[transition-state theory on r2SCAN+rVV10 (no better than guessing on published processes)] bare Mo(110) versus α-cristobalite SiO2(101) with 4.9 single silanols per nm², initial uptake of MoCl5 after the inhibitor aniline (100 Pa; a full layer wherever it stays), at 10 Pa precursor (remark: this method missed its lab check on sticking probabilities; first steps on ideal surfaces, not a film's selectivity; the limits are for a further step that takes 1 s or no time; this approach missed its lab check on selectivity; uptake on hydroxylated cristobalite may be too high): lower limit of log10 of the uptake rate on Mo(110) over that on hydroxylated cristobalite (400 °C) = -1.8, lower limit of log10 of the uptake rate on Mo(110) over that on hydroxylated cristobalite (550 °C) = -2.1, upper limit of log10 of the uptake rate on Mo(110) over that on hydroxylated cristobalite (400 °C) = 0.0, upper limit of log10 of the uptake rate on Mo(110) over that on hydroxylated cristobalite (550 °C) = 0.2